crystal & case & functional & remark & result \\
\hline
monoclinic Ga2O3 & Mn_Ga defect, at the 4i position with 6 O nearest neighbours at 2.00 Å on average & HSE06 & less sure for a partly filled d or f shell; the host's gap may be too narrow; this method missed its lab check & (0/1+) defect level above the top of the valence band 2.14 eV; (0/1+) defect level below the bottom of the conduction band 2.08 eV; (1-/0) defect level above the top of the valence band 3.39 eV; (1-/0) defect level below the bottom of the conduction band 0.83 eV \\
decomposition of surface-bound CH3CH2OH to surface-bound CH3CH2O and hydrogen adatom on Mo(110) & - & rev-vdW-DF2 & not checked against measurements & reaction energy with each species adsorbed separately -1.61 eV \\
SiO2 (amorphous, 4.1 surface OH per nm²) & Si atom (in C5H13O2Si; bonded to 2 O and C, and to O of the surface) of the adsorbed product of the step O-H* + Si(nPr)(OMe)3 → O-Si(nPr)(OMe)2* + MeOH, 0.69 nm⁻² coverage & PBEsol ΔSCF on r²SCAN+rVV10 geometries & its lab check passed, but had no case like this; one small patch, and a learned potential made the glass; the surface is metastable, as it has a lower form; the product may have lower forms & Si 2p3/2 core-level binding energy (CLBE, from the surface's pre-adsorption vacuum level, aligned to one measured peak) 107.94 eV; E_B(Si 2p3/2) − E_B(substrate Si 2p3/2) -0.65 eV \\
model 3 of the SiO2/Si(001) interface & O atom (bonded to 2 Si at 1.63 to 1.65 Å with an angle of 132°; 3.3 Å from the defect's centre; 1.7 Å into the amorphous SiO2 from the interface) at an O vacancy (charge 0; 0.4 Å into the Si from the interface) in a stack & r²SCAN ΔSCF on HSE06 geometries & atoms' shifts narrowly missed their lab check; one small model of the interface & ΔE_B(O 1s) referenced to the average line position inside the a-SiO2 layer without the defect -0.75 eV \\